According to B2GP-PLYP-D3(BJ)//ωB97X-D3(BJ), the gas-phase dissociation MnCp(CO)2(NCMe) → Mn(CO)2(NCMe) + Cp (NCMe: acetonitrile) (remark: not checked against measurements; the double hybrid and the other functionals disagree) has a bond cleavage energy at 0 K of 5.60 eV.
At the r2SCAN-D4//ωB97X-D3(BJ) level, the gas-phase dissociation P(OH)(OiPr)2 → P(OiPr)2 + OH (remark: not checked against measurements) shows a bond cleavage energy at 0 K of 4.26 eV.
At the PBE0-D3(BJ)//ωB97X-D3(BJ) level, the gas-phase dissociation PCl2(NiPr2) → PCl(NiPr2) + Cl (remark: not checked against measurements) shows a bond cleavage energy at 0 K of 3.48 eV.
According to r2SCAN-D4//ωB97X-D3(BJ), the gas-phase dissociation LaH(OEt)2 → LaH(OEt) + OEt (remark: not checked against measurements; a structure keeps a stray imaginary mode) has a bond cleavage energy at 0 K of 4.51 eV.
At the PBE0-D3(BJ)//ωB97X-D3(BJ) level, the gas-phase dissociation SbH(tBu)2 → Sb(tBu)2 + H (remark: not checked against measurements) shows a bond cleavage energy at 0 K of 2.74 eV.
At the CCSD(T)//ωB97X-D3(BJ) level, Zr–allyl bond cleavage in gaseous Zr(allyl)Cl3 to form ZrCl3 and allyl (remark: not checked against measurements) shows a bond cleavage energy at 0 K of 2.78 eV.
At the PBE0-D3(BJ)//ωB97X-D3(BJ) level, the gas-phase dissociation YCl2(OSiMe3) → YCl(OSiMe3) + Cl (remark: not checked against measurements) shows a bond cleavage energy at 0 K of 5.21 eV.
According to CCSD(T)//ωB97X-D3(BJ), the gas-phase dissociation GaF3(OMe2) → GaF2(OMe2) + F (remark: not checked against measurements) has a bond cleavage energy at 0 K of 5.73 eV.
According to PBE0-D3(BJ)//ωB97X-D3(BJ), the gas-phase dissociation W(CO)5(PMe3) → W(CO)5 + PMe3 (remark: not checked against measurements) has a bond cleavage energy at 0 K of 2.38 eV.
At the CCSD(T)//ωB97X-D3(BJ) level, the gas-phase dissociation NbF3Cl2 → NbF3Cl + Cl (remark: not checked against measurements) shows a bond cleavage energy at 0 K of 3.46 eV.
At the ωB97M-V//ωB97X-D3(BJ) level, the gas-phase dissociation Se(NEt2)(OH) → Se(NEt2) + OH (remark: not checked against measurements) shows a bond cleavage energy at 0 K of 2.56 eV.
According to B2GP-PLYP-D3(BJ)//ωB97X-D3(BJ), the gas-phase dissociation Ti(tBu)(OMe)3 → Ti(OMe)3 + tBu (remark: not checked against measurements) has a bond cleavage energy at 0 K of 2.21 eV.
According to CCSD(T)//ωB97X-D3(BJ), the gas-phase dissociation LaCl3(NCMe) → LaCl3 + MeCN (NCMe: acetonitrile) (remark: not checked against measurements) has a bond cleavage energy at 0 K of 1.15 eV.
At the r2SCAN-D4//ωB97X-D3(BJ) level, the gas-phase dissociation Pt(MeCp)HMe2 → Pt(MeCp)HMe + CH3 (remark: not checked against measurements) shows a bond cleavage energy at 0 K of 2.15 eV.
According to r2SCAN-D4//ωB97X-D3(BJ), the gas-phase dissociation TiCl3(hfac) → TiCl2(hfac) + Cl (hfac: hexafluoroacetylacetonato) (remark: not checked against measurements) has a bond cleavage energy at 0 K of 3.10 eV.
At the PBE0-D3(BJ)//ωB97X-D3(BJ) level, the gas-phase dissociation Cr(CO)4(NMe3) → Cr(CO)4 + NMe3 (remark: not checked against measurements) shows a bond cleavage energy at 0 K of 1.50 eV.
At the CCSD(T)//ωB97X-D3(BJ) level, the gas-phase dissociation SiMe2(NHtBu) → SiMe2 + NHtBu (remark: not checked against measurements) shows a bond cleavage energy at 0 K of 3.17 eV.
At the PBE0-D3(BJ)//ωB97X-D3(BJ) level, the gas-phase dissociation NbCl4(OtBu) → NbCl3(OtBu) + Cl (remark: not checked against measurements) shows a bond cleavage energy at 0 K of 3.21 eV.
According to ωB97M-V//ωB97X-D3(BJ), the gas-phase dissociation Si(GeH3)(NMe2)3 → Si(NMe2)3 + GeH3 (remark: not checked against measurements) has a bond cleavage energy at 0 K of 3.25 eV.
At the ωB97M-V//ωB97X-D3(BJ) level, the gas-phase dissociation Sn(OEt)4 → Sn(OEt)3 + OEt (remark: not checked against measurements; a structure keeps a stray imaginary mode) shows a bond cleavage energy at 0 K of 3.17 eV.
According to r2SCAN-D4//ωB97X-D3(BJ), the gas-phase dissociation MgCl(NEtMe) → Mg(NEtMe) + Cl (remark: not checked against measurements) has a bond cleavage energy at 0 K of 4.82 eV.
At the B2GP-PLYP-D3(BJ)//ωB97X-D3(BJ) level, the gas-phase dissociation Si(OMe)3(dmp) → Si(OMe)3 + dmp (dmp: 3-dimethylaminopropyl) (remark: not checked against measurements) shows a bond cleavage energy at 0 K of 3.96 eV.
According to ωB97M-V//ωB97X-D3(BJ), the gas-phase dissociation Fe(C6H6)(C4H6) → Fe(C6H6) + 1,3-C4H6 (ligand: butadiene) (remark: not checked against measurements; the double hybrid and the other functionals disagree; spin-contaminated) has a bond cleavage energy at 0 K of 2.10 eV.
According to ωB97M-V//ωB97X-D3(BJ), the gas-phase dissociation P(NEtMe)2(OH) → P(NEtMe)2 + OH (remark: not checked against measurements) has a bond cleavage energy at 0 K of 4.19 eV.
According to ωB97M-V//ωB97X-D3(BJ), the gas-phase dissociation PdMe2(PMe3) → PdMe2 + PMe3 (remark: not checked against measurements) has a bond cleavage energy at 0 K of 1.28 eV.
According to ωB97M-V//ωB97X-D3(BJ), the reaction Cr(OAc)3(g) → Cr(OAc)2(g) + OAc(g) (remark: not checked against measurements) has a bond cleavage energy at 0 K of 3.62 eV.
At the CCSD(T)//ωB97X-D3(BJ) level, the gas-phase dissociation SiCpCl3 → SiCl3 + Cp (remark: not checked against measurements) shows a bond cleavage energy at 0 K of 3.30 eV.
At the CCSD(T)//ωB97X-D3(BJ) level, the gas-phase dissociation Si(SiMe3)F3 → SiF3 + SiMe3 (remark: not checked against measurements) shows a bond cleavage energy at 0 K of 3.76 eV.
At the ωB97M-V//ωB97X-D3(BJ) level, the gas-phase dissociation W(CO)5(NMe3) → W(CO)4(NMe3) + CO (remark: not checked against measurements) shows a bond cleavage energy at 0 K of 1.64 eV.
At the ωB97M-V//ωB97X-D3(BJ) level, the gas-phase dissociation Cr(CO)4(N2) → Cr(CO)4 + N2 (remark: not checked against measurements) shows a bond cleavage energy at 0 K of 0.80 eV.
At the B2GP-PLYP-D3(BJ)//ωB97X-D3(BJ) level, the gas-phase dissociation RhCp(CO)(NCMe) → RhCp(NCMe) + CO (NCMe: acetonitrile) (remark: not checked against measurements) shows a bond cleavage energy at 0 K of 1.85 eV.
At the CCSD(T)//ωB97X-D3(BJ) level, the gas-phase dissociation GeCl2(OiPr) → GeCl2 + OiPr (remark: not checked against measurements) shows a bond cleavage energy at 0 K of 1.88 eV.